{"formula": "Co2 In2 La1 Y3", "sg": "Cm", "case": "ε_biax = +2% in the (001) plane, all other strains zero", "xc": "r2SCAN", "mean nearest-neighbour (NN) spacing [angstrom]": 2.651, "minimum first-shell coordination distance d_min of La [angstrom]": 2.513, "distance from La to its farthest first-shell neighbor [angstrom]": 2.513}
{"formula": "MoRh2Pt", "sg": "Pmm2", "case": "+2.25% uniaxial strain along [010], other dimensions held", "xc": "r2SCAN", "mean nearest-neighbour (NN) spacing [angstrom]": 2.721, "minimum first-shell coordination distance d_min of Mo [angstrom]": 2.709, "distance from Mo to its farthest first-shell neighbor [angstrom]": 2.786}
{"formula": "ordered MgHfPt2Sb0.5As1.5", "sg": "C2", "case": "ε_biax = -2.4% in the (001) plane, all other strains zero", "xc": "r2SCAN", "mean nearest-neighbour (NN) spacing [angstrom]": 2.607, "minimum first-shell coordination distance d_min of Mg [angstrom]": 2.595, "distance from Mg to its farthest first-shell neighbor [angstrom]": 3.066}
{"formula": "Au2 Cd1 La1 Zn2", "sg": "P-3m1", "case": "+2.25% [11-20] uniaxial strain, lateral dimensions fixed", "xc": "r2SCAN", "mean nearest-neighbour (NN) spacing [angstrom]": 2.779, "minimum first-shell coordination distance d_min of La [angstrom]": 3.256, "distance from La to its farthest first-shell neighbor [angstrom]": 3.538}